Task: estimate the PBEsol on HSE06 bands + SOC result for AlSiCN (space group P3m1) (-2.4% uniaxial strain along [11-20]) (remark: doubtful).
Answer: hole mobility at 300 K (across the stress, on average) 55.11 cm²/(V s)